Computed values

clean copper (111) surface, reaction HfCp2Me2 → HfC11H13* + CH3* (HfCp2Me2 = bis(cyclopentadienyl)dimethylhafnium) at a full inhibitor layer of aniline (bound by aniline → C6H6N* + ½ H2; 5.4 per nm²), 1.48 nm² surface unit cell by rev-vdW-DF2//r2SCAN+rVV10 (remark: not checked against measurements; a surface atom is drawn up, over an unknown barrier; the top may be a constrained point on the way into the layer) => transition-state energy (relative to the separated reactants) 3.81 eV, shift of the transition-state energy by the inhibitor (inhibited less uninhibited surface, each at its best site) 3.75 eV
clean ruthenium (0001) surface, reaction [C3H4F3S]* + Ru(EtCp)2 → EtCp* + [C3H4F3S]Ru(EtCp) (Ru(EtCp)2 = bis(ethylcyclopentadienyl)ruthenium) at a full inhibitor layer of CF3C2H4SH (bound by CF3C2H4SH → C3H4SF3* + ½ H2; 5.7 per nm²), 1.57 nm² surface unit cell by rev-vdW-DF2//r2SCAN+rVV10 (remark: not checked against measurements; an inhibitor lifts off the surface, over an unknown barrier; includes a rearrangement of the surface; its electronic state is in doubt; the top may be a constrained point on the way into the layer) => transition-state energy (relative to the separated reactants) 7.22 eV
SiOCH model surface of methylated a-SiO2 (2.8 Si-CH3/nm², 1.4 OH/nm²), bis(N,N'-diisopropylacetamidinato)manganese adsorbed, cell footprint 1.45 nm², gas pressure set to 10 Pa by transition-state theory on rev-vdW-DF2//r2SCAN+rVV10 (remark: not checked against measurements; one patch of a glass that a learned potential made; the slab may have a lower form) => log10 of the equilibrium fractional coverage by the intact molecule, ignoring reactions (250 °C) -6.9
amorphous HfO2 with 6.7 OH per nm², reaction O-[C3H9Si]* + HfI4 → O-HfI3* + [C3H9Si]I at a full inhibitor layer of (dimethylamino)trimethylsilane (bound by SiMe3(NMe2) + H* → SiC3H9* + C2H7N; 2.5 per nm²), less one molecule per cell,, 1.19 nm² cell, gas at 10 Pa by transition-state theory on ωB97M-V//r2SCAN+rVV10 (remark: not checked against measurements; one patch of a glass that a learned potential made; with estimated vibrations) => log10 of the net rate per site in s⁻¹, ignoring competing reactions (350 °C) 0.0
TiN(100) (clean surface), reaction [C4H9S]* + GaCl3 → Cl* + [C4H9S]GaCl2 at a full inhibitor layer of butanethiol (bound by BuSH → C4H9S* + ½ H2; 5.6 per nm²), less one molecule per cell,, cell footprint 1.78 nm², gas pressure set to 10 Pa by transition-state theory on r2SCAN+rVV10 (remark: not checked against measurements; from a constrained structure, not a true saddle; in the adsorbed product the ligand only bridges to the surface; the reference layer relaxed to a lower form; the top may be a constrained point on the way into the layer; with estimated vibrations) => log10 of the reverse rate constant in s⁻¹ (250 °C) -0.5
bare W(110), MoCl5 adsorbed on a full inhibitor layer of butanal (bound by butanal → C4H7O* + ½ H2; 4.0 per nm²), less one molecule per cell,, 1.48 nm² cell by r2SCAN+rVV10 (remark: the inhibitors move aside, over an unknown barrier) => shortest distance from the molecule's Cl to the surface's W 2.43 Å, shortest distance from the molecule's Mo to the surface's W 2.60 Å, height of the precursor's Mo above the undisturbed layer's top heavy atom -2.4 Å, net Bader charge of the adsorbed molecule -1.64 e
a-Si3N4 with 4.3 NH2/nm² and 4.3 NH/nm², tris(acetylacetonato)iridium adsorbed, 2.33 nm² surface unit cell by HSE06-D3(BJ)//r2SCAN+rVV10 (remark: not checked against measurements; one patch of a glass that a learned potential made; the slab has a lower form) => molecular adsorption energy (negative if bound) -1.24 eV
amorphous MoO3 with 4.1 OH per nm² (a model of molybdenum's native oxide), carrying the product of O-H* + MoO2(acac)2 → O-MoO2(acac)* + Hacac, reaction MoO2(acac)* + H2 → (MoO2(acac)·H2)* (with its H-H bond parted), 1.46 nm² surface unit cell by HSE06-D3(BJ)//r2SCAN+rVV10 (remark: not checked against measurements; from a constrained structure, not a true saddle; one patch of a glass that a learned potential made; the precursor's own reaction is doubtful) => activation barrier (from the adsorbed state) 1.83 eV, transition-state energy (relative to the separated reactants) 1.72 eV